Calculated properties

r2SCAN run on FeRhSe4 [P21/c] finished: cell volume per atom = 18.4 Å^3/atom
PBE run on TlCaI3 [Cmcm] finished: net magnetic moment μ = 0.00 Bohr magnetons per atom
r2SCAN run on CsPb3 [Fm-3m] finished: formation energy per atom = -0.18 eV atom⁻¹
r²SCAN+U run on monoclinic FeB2O3F2 [#8] finished: largest local moment = 3.45 μ_B, spontaneous magnetization = 0.00 T, magnetic energy difference ΔE = E_other − E_FM (lowest-energy other order) = -1 meV per magnetic atom